Simulation summary

Calculations on the cubic silver oxide (111) surface (10.9 Å thin film) with r2SCAN yield an ionization potential of 5.06 eV.

Calculations on substitutional Hf on the La site in LaN3O6 (R3m) (1 of 5 replaced) with HSEsol yield a calculated largest Eg near the Fermi energy of 3.607 eV, a calculated highest occupied to lowest unoccupied eigenvalue gap of 0.000 eV, a total spin magnetic moment of the cell of 1 μB and a maximum spin magnetic moment on a single atom of 0.048 μB.

Calculations on AlGa3AsP3 (R3m) with PBEsol (remark: doubtful) yield a static dielectric constant ε0 of 12.6.

With SevenNet-l3i5 (machine-learned potential), we obtain for a neutral Ti interstitial in TiMoS4 (P-6m2) (24-atom host supercell, chemical potentials taken from the elemental phases) (remark: doubtful: it includes the strain energy of another functional's geometry) a ΔEf of -2.44 eV.

Calculations on δ′-niobium nitride with r2SCAN yield an a-axis lattice constant of 2.969 Å, a cell length c of 5.581 Å, a ρ_calc of 8.332 g/cm³, a nearest-neighbor distance averaged over all atoms of 2.210 Å and a smallest interatomic separation of 2.210 Å. As measured, it has a = 2.968, c = 5.549 Å (δ', anti-NiAs type, 298 K). As measured, NbN (NaCl type, Fm-3m) has a density of 8.4 g/cm³.

With PBE, we obtain for the (11-20) surface of Al2NP (P3m1) (5.2 Å film) a calculated lowest direct bandgap of 1.624 eV.

With PBE+D2, we obtain for In6N5P (P3m1) (remark: doubtful: it includes the strain energy of another functional's geometry) a formation energy per atom of 0.06 eV atom⁻¹.

With PBEsol, we obtain for a neutral Ga vacancy in InGaAl2O6 (R3) (40-atom cell) (remark: doubtful) a total spin magnetic moment of the cell of 3 μB and a maximum spin magnetic moment on a single atom of 0.364 μB.

With PBEsol, we obtain for a neutral Ga vacancy in luzonite-type Ga3InP4 (P-43m) (32-atom cell) an average outward displacement of the defect's nearest neighbors of -0.191 Å and a largest host-atom relaxation distance of 0.279 Å.

Calculations on K2Ba3Sr3 (R3m) with PBE yield an a-axis lattice constant of 7.074 Å, a cell length c of 34.65 Å, a ρ_calc of 2.498 g/cm³, a nearest-neighbor distance averaged over all atoms of 4.301 Å and a mean bond length at the Sr site for 8-fold coordination of 4.326 Å.

Calculations on a neutral Nb antisite on the S site in a sheet of niobium disulfide (NbS2) (36-atom host supercell, S-rich regime) with optB88-vdW (remark: doubtful: it includes the strain energy of another functional's geometry) yield a ΔEf of 6.81 eV.

Calculations on BiSb3Se2Te4 (Cm) with PBE+D3(BJ) yield an a-axis lattice constant of 7.300 Å, a lattice parameter b of 4.215 Å and a cell length c of 19.76 Å.